Task: estimate the rev-vdW-DF2//r²SCAN+rVV10 result for BuNH2 adsorbed on amorphous SiO2 with 4.1 Si-CH3 per nm² (coverage 0.69 per nm², intact) (remark: not checked against measurements; one small patch, and a learned potential made the glass).
Answer: Ead (negative values indicate attraction to the surface) -0.58 eV

Task: estimate the transition-state theory on r²SCAN+rVV10 result for butanal adsorbed on Cu2O(100) with a bridging OH density of 5.6 nm⁻², as a model of the native oxide on Cu (surface cell area 1.43 nm²) (remark: not checked against measurements).
Answer: Arrhenius desorption activation energy of the intact molecule at 250 °C 0.63 eV, log10 of the frequency factor for molecular desorption in s⁻¹ at 250 °C 16.8, log10 of the rate coefficient for molecular desorption in s⁻¹ at 150 °C 9.2, log10 of the rate coefficient for molecular desorption in s⁻¹ at 250 °C 10.7, log10 of the rate coefficient for molecular desorption in s⁻¹ at 350 °C 11.6 and log10 of the rate coefficient for molecular desorption in s⁻¹ at 450 °C 12.3

Task: estimate the B2GP-PLYP-D3(BJ)//ωB97X-D3(BJ) result for gaseous InH(NEt2) (name: (diethylamido)hydridoindium) (remark: not checked against measurements).
Answer: IP_vert 7.32 eV, first adiabatic ionization energy 5.97 eV, electron affinity at the fixed neutral geometry 1.05 eV, adiabatic electron affinity EA_ad 1.62 eV and vertical detachment energy (VDE) of the anion 1.93 eV

Task: estimate the r²SCAN on HSE06 geometries result for the vacancy–aluminum complex (Vac_Ga–Al_Ga) in indium gallium zinc oxide (InGaZnO4) (P2/m) (Ga and Zn ordered in rows, charge -2, spin 1/2, about Cs symmetry, nucleus: In with 6 O at 2.15 to 2.23 Å, 4.4 Å from the atom with the most spin, mean of 2 alike) (remark: the isotropic part lacks core polarization).
Answer: isotropic part of the ¹¹⁵In hyperfine interaction -14.0 MHz and anisotropic ¹¹⁵In hyperfine interaction constant b (A∥ = a + 2b) 0.54 MHz